First-principles data

We ran r²SCAN on an In atom (bonded to 6 O; to 5 O without the defect; 3.51 Å from the defect) at interstitial H (charge -1; as a hydroxyl; nearest metals Zn at 2.2 Å, Zn at 2.3 Å, In at 2.5 Å, In at 2.6 Å and In at 2.7 Å) in InGaZnO4 (amorphous, quench rate = 270 K/ps) (remark: such values missed their lab check, which had only other elements; a learned potential made the glass; metals trap two of the electrons, and in HSE06 such forms are almost never as stable as charge +1; includes a lasting rearrangement of the glass) and found that its ¹¹⁵In NQCC (C_Q) is 162 MHz and its quadrupole asymmetry parameter η is 0.63.